DFT results

* Al3Ga2PAs4 (space group Imm2, no. 44), (010) surface plane, d_slab = 8.0 Å: r²SCAN ionisation energy 5.5 eV
* Nb2WCN2 (space group P-6m2), (11-20) surface, 7.3 Å film: r2SCAN+SOC average DOS within approximately ±0.2 eV of the Fermi level 0.500 states/eV per atom
* AlIn2NP2 (space group Imm2, no. 44), (010) surface plane, d_slab = 5.9 Å: HISS computed E_g (direct) 0.728 eV
* AlHf4C2Se (space group P-6m2, no. 187), (11-20) surface plane, d_slab = 8.3 Å: r2SCAN+SOC (remark: doubtful: it includes the strain energy of another functional's geometry) surface energy γ 2.2 J/m2